Computed values

CsAgSnBr6 in P312, trigonal; r2SCAN+rVV10; average Bader volume of Cs: 39.5 Å^3; average Bader volume of Ag: 20.0 Å^3; average Bader volume of Sn: 14.7 Å^3; average Bader volume of Br: 38.6 Å^3
C5H4ClNO2 in P2_1/c, monoclinic; r2SCAN+rVV10; average Bader volume of C: 9.6 Å^3; average Bader volume of H: 4.6 Å^3; average Bader volume of O: 14.6 Å^3; average Bader volume of N: 14.2 Å^3; average Bader volume of Cl: 28.3 Å^3
V9Mn2 in C2/m, monoclinic; r2SCAN; average Bader volume of V: 12.1 Å^3; average Bader volume of Mn: 14.8 Å^3
Na3O(OH) in Ima2, orthorhombic; r2SCAN; average Bader volume of Na: 9.5 Å^3; average Bader volume of O: 24.6 Å^3; average Bader volume of H: 5.3 Å^3
Ho2CuB4O10 in P21/c; r2SCAN+U; average Bader volume of Ho: 12.5 Å^3; average Bader volume of Cu: 8.9 Å^3; average Bader volume of B: 1.2 Å^3; average Bader volume of O: 11.4 Å^3
BaMg3Ag in P6_3/mmc, hexagonal; r2SCAN; average Bader volume of Ba: 32.6 Å^3; average Bader volume of Mg: 21.4 Å^3; average Bader volume of Ag: 44.8 Å^3
CaLaGe3 in Cmcm, orthorhombic; r2SCAN; average Bader volume of Ca: 14.8 Å^3; average Bader volume of La: 24.1 Å^3; average Bader volume of Ge: 27.7 Å^3
AuNbS2 in P-6m2, hexagonal; r2SCAN; average Bader volume of Au: 23.4 Å^3; average Bader volume of Nb: 13.2 Å^3; average Bader volume of S: 19.3 Å^3
Y4AuTe2Se in P2/m, monoclinic; r2SCAN+rVV10; average Bader volume of Y: 16.5 Å^3; average Bader volume of Au: 37.6 Å^3; average Bader volume of Te: 40.1 Å^3; average Bader volume of Se: 32.8 Å^3
beta-PbO in Pbcm; r2SCAN+rVV10; average Bader volume of Pb: 24.8 Å^3; average Bader volume of O: 13.6 Å^3
Y4CSe3 in I4/mmm, tetragonal; r2SCAN; average Bader volume of Y: 15.7 Å^3; average Bader volume of C: 24.4 Å^3; average Bader volume of Se: 30.7 Å^3
Ta5VRu6 in Immm, orthorhombic; r2SCAN; average Bader volume of Ta: 13.3 Å^3; average Bader volume of V: 10.8 Å^3; average Bader volume of Ru: 18.1 Å^3
ZnCrO(AsO4) in Pnma, orthorhombic; r2SCAN+U; average Bader volume of Zn: 11.1 Å^3; average Bader volume of Cr: 7.9 Å^3; average Bader volume of As: 7.5 Å^3; average Bader volume of O: 13.8 Å^3
Rb2InSbI6 in R3, rhombohedral; r2SCAN+rVV10; average Bader volume of Rb: 33.5 Å^3; average Bader volume of In: 26.7 Å^3; average Bader volume of Sb: 23.5 Å^3; average Bader volume of I: 54.9 Å^3
Cs3ZrF7 in Cm, monoclinic; r2SCAN; average Bader volume of Cs: 36.7 Å^3; average Bader volume of Zr: 9.6 Å^3; average Bader volume of F: 16.6 Å^3
Fe2In2O7 in Fd-3m, cubic; r2SCAN+U; average Bader volume of Fe: 6.9 Å^3; average Bader volume of In: 11.6 Å^3; average Bader volume of O: 11.7 Å^3
Cs2ZnV3F12 in R-3m, rhombohedral; r2SCAN+U; average Bader volume of Cs: 38.3 Å^3; average Bader volume of Zn: 8.5 Å^3; average Bader volume of V: 8.4 Å^3; average Bader volume of F: 14.7 Å^3
C24H32N2O4 in P-1, triclinic; r2SCAN+rVV10; average Bader volume of C: 8.7 Å^3; average Bader volume of H: 6.3 Å^3; average Bader volume of O: 17.5 Å^3; average Bader volume of N: 11.4 Å^3
Ti3NbPd2 in P4/mmm, tetragonal; r2SCAN; average Bader volume of Ti: 11.1 Å^3; average Bader volume of Nb: 20.7 Å^3; average Bader volume of Pd: 21.4 Å^3
Cs3CaHg2Cl9 in P-3m1, trigonal; r2SCAN+rVV10; average Bader volume of Cs: 38.3 Å^3; average Bader volume of Ca: 12.6 Å^3; average Bader volume of Hg: 18.9 Å^3; average Bader volume of Cl: 31.5 Å^3
CePa2O7 in R-3m, rhombohedral; r2SCAN; average Bader volume of Ce: 14.9 Å^3; average Bader volume of Pa: 15.1 Å^3; average Bader volume of O: 12.9 Å^3
Ti6N5 in C2/m, monoclinic; r2SCAN; average Bader volume of Ti: 9.4 Å^3; average Bader volume of N: 11.4 Å^3
C7H8N2O3 in Pnma; r2SCAN+rVV10; average Bader volume of C: 9.2 Å^3; average Bader volume of H: 5.3 Å^3; average Bader volume of O: 14.7 Å^3; average Bader volume of N: 11.6 Å^3
Mg4RhZn in I4/mcm; r2SCAN; average Bader volume of Mg: 9.3 Å^3; average Bader volume of Rh: 43.6 Å^3; average Bader volume of Zn: 33.5 Å^3